Simulation summary

Task: estimate the PBE+D3(BJ) result for a neutral Ga vacancy defect in a sheet of GaS (36-atom cell) (remark: doubtful).
Answer: E_vac − E_F 5.7 eV

Task: estimate the LDA result for O substituting for N (next to 6 Al) in Y2Sc2Al3N7 (R-3m, No. 166) (4.76% O).
Answer: calculated width of the largest electronic gap close to E_F 0.337 eV and calculated electronic gap between occupied and empty levels 0.000 eV

Task: estimate the CHGNet 0.3.0 (machine-learned potential) result for the Sc4CdPb(11-20) surface (P-6m2, No. 187) (10.0 Å film).
Answer: specific surface energy 0.6 J m-2

Q: What does PBEsol give for a neutral O vacancy (site 4 of 5) in CdZn4O5 (Cm) (30-atom cell, from the pure elements) (remark: doubtful: it includes the strain energy of another functional's geometry)?
A: The formation energy is 4.5 eV.

Q: What does PBE give for the (010) face of brookite (TiO2) (13.9 Å film)?
A: The ionization energy is 7.7 eV.
In the lab, TiO2 (phase not stated) shows an ionisation energy of 7.3 eV.

Task: estimate the PBE result for 3R-CaSi2 (R-3m) (under -1.2% of biaxial strain in the (0001) plane) (remark: doubtful).
Answer: electronic DOS in a window of about ±0.4 eV centered on the Fermi energy 0.216 states/eV per atom

Task: estimate the HSE06@PBE result for a sheet of Ga2TeSe (R3m) (1 layer) (remark: doubtful).
Answer: ionization energy 5.5 eV

Task: estimate the AM05 result for ilmenite ZnSnO3.
Answer: volume per atom 12 Å³/atom

Q: What does PBE give for a neutral Sn vacancy defect in ordered Si0.5Ge0.25Sn0.25 (R3m, No. 160) (52-atom cell)?
A: The electronic DOS in a window of about ±0.4 eV centered on the Fermi energy is 0.172 states/eV per atom.

Q: What does PBEsol give for the (001) surface of FeB-type MnB (Pnma) (6.1 Å film)?
A: The electronic DOS in a window of about ±0.2 eV centered on the Fermi energy is 0.756 states/eV per atom, the electron spin polarization in an energy window around E_F is 25.41 % and the maximum local spin moment is 2.134 Bohr magnetons.

Task: estimate the PET-MAD-S 1.6 (machine-learned potential) result for ordered W0.5Mo0.5N (Imm2, No. 44).
Answer: ΔE_f -0.3 eV atom⁻¹

Task: estimate the HSE06 result for CdFeBr4 (C2/m, No. 12).
Answer: total magnetic moment per atom 0.7 Bohr magnetons per atom